First-principles data

uncovered Cu(111) compared with a SiOCH surrogate, methylated amorphous SiO₂ carrying 2.8 Si-bound CH₃ and 1.4 OH per nm², initial uptake of bis(ethylcyclopentadienyl)ruthenium after the inhibitor butanethiol (100 Pa; a full layer wherever it stays), 10 Pa precursor partial pressure; transition-state theory on rev-vdW-DF2//r2SCAN+rVV10 (no better than guessing on published processes) (remark: this method missed its lab check on sticking probabilities; first steps on ideal surfaces, not a film's selectivity; one patch of a glass that a learned potential made; the slab may have a lower form; this approach missed its lab check on selectivity; uptake on Cu(111) is rough; uptake on SiOCH may be too high); log10 of the uptake rate on Cu(111) over that on SiOCH (250 °C): -14.4